When RhN2 (rhodium dinitride) (Pnnm) (-0.8% [010] uniaxial strain) is calculated with PBEsol+DMFT, the maximum dynamically screened moment of a d shell in the paramagnetic state is 0.089 μB, the largest instantaneous d-shell moment m_inst is 1.257 μB and the quasiparticle mass enhancement is 1.096.